- surface step MoBr4* + SiCl3* → MoBr3* + SiBrCl3* on the silicon-terminated (110) face of Mo5Si3: rev-vdW-DF2 (remark: this method missed its lab check; the path's real top is probably higher; only an estimate, as no saddle converged) activation energy relative to the separately adsorbed reactants 0.98 eV
- C (Fd-3m), Ge on C's site at the 90° Shockley partial, Burgers vector 1/6⟨112⟩, line along ⟨110⟩, glide plane (111), core structure: glide set, with the double-period reconstruction, one defect per 10.1 Å of line: r²SCAN (remark: this method missed its lab check in Si) binding energy to the dislocation (positive = attractive) at a Fermi level 0.01 eV above the VBM 3.18 eV, binding energy to the dislocation (positive = attractive) at a Fermi level 3.88 eV above the VBM 3.50 eV
- adsorbate-free Mo(110), band of the C-C stretch of CH3 bonded to C (mixed with the rock of CH3 bonded to C; the 2nd highest in wavenumber of 3 such; one mode per cell) at the reacting site after the step SiH3(NiPr2) → SiH3* + NiPr2*, 1.1 nm² cell: r2SCAN+rVV10 (remark: such values missed their lab check in r2SCAN+rVV10; the product may have lower forms) harmonic frequency 834 cm⁻¹
- the gas-phase protolysis AlH(CH3)2 + PH3 → Al(CH3)2(PH2) + H2: transition-state theory with Eckart tunneling on ωB97M-V//ωB97X-D3(BJ) (remark: this method missed its lab check on rates) common logarithm of the limiting high-pressure reaction probability per collision at 100 °C -14.2, common logarithm of the limiting high-pressure reaction probability per collision at 200 °C -12.2, common logarithm of the limiting high-pressure reaction probability per collision at 300 °C -10.8, common logarithm of the limiting high-pressure reaction probability per collision at 400 °C -9.8
- amorphous In-Ga-Zn-O (In:Ga:Zn = 3:2:1), O atom (bonded to 3 In at 2.06 to 2.23 Å), defect-free, quenched sample 8: LAK on r2SCAN geometries (remark: such values missed their lab check; a learned potential made the glass) oxygen-17 quadrupolar coupling C_Q 5.44 MHz
- NbAl3 (I4/mmm), D022 structure, in tension along [101], other stresses relaxed: r²SCAN volume strain ε_V in tension at ε = 1% 0.7 %, volume strain ε_V in tension at ε = 2.5% 1.7 %, volume strain ε_V in tension at ε = 5% 3.5 %, volume strain ε_V in tension at ε = 7.5% 5.2 %, volume strain ε_V in tension at ε = 10% 6.9 %, volume strain ε_V in tension at ε = 12.5% 8.5 %
- orthorhombic Ta3N5, Se on the N site (SeN), on the 8f site with 3 Ta neighbours at a mean 2.01 Å: r²SCAN selenium Bader net charge at a total defect charge of +5 0.63 e, selenium Bader net charge at a total defect charge of +3 -0.15 e, selenium Bader net charge at a total defect charge of +1 -0.88 e
- interstitial molecular O2 in amorphous gallium zinc oxide (Ga:Zn = 5:1), at a site beside a void where it rests at charge 0 as a triplet O2 molecule, with O bonded to no metal, and O bonded to no metal: HSE06 (remark: a learned potential made the glass; not checked against measurements, and a related check on crystals missed; one site in one model) correlation energy U 0.37 eV
- bare a-Al2O3, surface Al atom (bonded to 3 O, and to Cl of the adsorbate; 0.1 Å below the adsorbate-free surface's top heavy atom) beside intact adsorbed TiCl4, coverage 0.90 per nm²: r2SCAN+rVV10 (remark: one small patch, and a learned potential made the glass; at best metastable, as a reacted form is lower) smallest bond length d(Al–O) 1.68 Å, longest Al-O bond distance 1.78 Å, bond length between surface Al and adsorbate Cl 2.22 Å
- anatase-phase TiO2 in which 2 In and 1 Mo replace Ti atoms in a cell of 16 formula units, lowest arrangement found, stress-free, space group C2, the ideal anatase cell's axes a ≤ b: r2SCAN+rVV10 (remark: not checked against measurements) unit-cell dimension a 3.802 Å, cell parameter along the b axis 3.802 Å, lattice constant c 9.792 Å, formula-unit volume 35.38 Å3, largest departure of a unit-cell angle from 90° 0.1 °
- pristine InP (110) facet, C atom (bonded to H and 2 C; one of 3 alike) of intact adsorbed pyridine, coverage 0.68 per nm²: r2SCAN ΔSCF on r2SCAN+rVV10 geometries (remark: not checked against measurements; less sure, as electrons probably drifted into a level that the hole pulls down) C 1s core-level shift with respect to C with H and 2 C neighbors in free pyridine, mean over 3 such atoms -0.43 eV, final-state (screening) part of the C 1s shift (relative to C bonded to H and 2 C in gaseous pyridine, a mean over 3 such atoms) -1.67 eV
- hexagonal La2O3, N–Si defect pair (NO–SiLa), charge 0, at a 4-fold site of O, C1 but nearly Cs symmetry, local vibrational mode: the 3rd highest of 5: r²SCAN (remark: its lab check passed, but had no case like this) harmonic vibrational frequency 765 cm⁻¹, harmonic vibrational frequency with silicon-30 substituted for the defect's silicon-28 atom 762 cm⁻¹, harmonic vibrational frequency with the defect's ¹⁴N replaced by ¹⁵N 762 cm⁻¹
- Ru(0001), with a full layer of H in fcc hollows, Ta atom (in C16H40N4Ta, which has no bond to the surface; bonded to 4 N) of reacted Ta(NtBu)(NEt2)3 (turned into C16H40N4Ta (with H from the slab, with no bond to the surface)), coverage 0.63 per nm²: r2SCAN on r2SCAN+rVV10 geometries (remark: other products may be lower; a charge-transfer final state, so the main line may lie higher) Ta Bader charge (core-hole state, incl. hole charge) 2.02 e, core-hole-induced increase in the adsorbate's Bader electron count (overestimates CT) 0.73
- a-SiO2 surface at a coverage of 4.1 OH/nm², gain peak (mostly the rock of CH3 bonded to C) in the infrared difference spectrum (after less before, reacting groups only, field normal to the surface, 20 cm-1 line width) of the step O-H* + SiMe3(NEt2) → O-SiMe2(NEt2)* + CH4, 1.5 nm² cell: r2SCAN+rVV10 (remark: not checked against measurements; one small patch, and a learned potential made the glass; the product may have lower forms) gain in integrated IR intensity per cell, taken as that of one line of matching height 13 km/mol
- substrate-free HfO2 film 5 cation layers thick, cut parallel to the (-111) plane of the monoclinic P21/c crystal, with 4 × (O replaced by NH) on each face per 44 Å² cell: r2SCAN+rVV10 (remark: not checked against measurements; sensitive to the arrangement of H; the k-mesh can miss a band edge) electron affinity averaged over both surfaces 0.86 eV
- clean (10-10) facet of GaN, etch step PF3(g) → F (on 1 Ga) + PF2 (on 1 Ga and 1 N), with the surface's Ga-N formed, and Ga-N parted (PF3 breaking its P-F bond), 0.99 nm² cell: HSE06-D3(BJ)//r2SCAN+rVV10 (remark: not checked against measurements; the adsorbed state is a chemically bound adduct; the path starts from an adduct) adsorption energy E_ads before reaction (negative = exothermic) -0.74 eV